First-principles data

Q: What does LDA give for a 5-layer stack of WSe2 in AbA CaC BcB AbA BaB stacking (stacking sequence read from the bottom up, capital letters denote anions) (remark: not checked against measurements)?
A: The valence band maximum relative to the vacuum above is -4.966 eV and the conduction band minimum relative to the vacuum above is -4.051 eV.

Q: What does HSE06 on r2SCAN+rVV10 geometries give for the polar AbA BcB configuration of parallel bilayer WS2 (in-plane lattice strained -2% along both axes, site letters run upward, cations lowercase and anions uppercase) (remark: not checked against measurements)?
A: The valence band maximum relative to the vacuum above (at Γ) is -5.940 eV, the share of the valence band maximum on layer 1 from the bottom is 48 %, the share of the valence band maximum on layer 2 from the bottom is 52 %, the conduction band minimum relative to the vacuum above (at 0.53 of the way from Γ to K) is -3.733 eV, the share of the conduction band minimum on layer 1 from the bottom is 57 % and the share of the conduction band minimum on layer 2 from the bottom is 43 %.

Q: What does optB86b-vdW give for a 5-layer stack of BN in Ab Ca Ac Ca Ac stacking (stacking sequence read from the bottom up, capital letters denote anions) (remark: not checked against measurements)?
A: The valence band maximum relative to the vacuum above is -6.000 eV and the conduction band minimum relative to the vacuum above is -1.751 eV.

Q: What does r2SCAN+rVV10 give for the polar AbA BcB configuration of parallel bilayer MoS2 (in-plane lattice strained -4% along both axes, site letters run upward, cations lowercase and anions uppercase) (remark: not checked against measurements)?
A: The valence band maximum relative to the vacuum above (at K) is -6.022 eV, the share of the valence band maximum on layer 1 from the bottom is 0.00 %, the share of the valence band maximum on layer 2 from the bottom is 100 %, the conduction band minimum relative to the vacuum above (at 0.54 of the way from Γ to K) is -4.347 eV, the share of the conduction band minimum on layer 1 from the bottom is 56 % and the share of the conduction band minimum on layer 2 from the bottom is 44 %.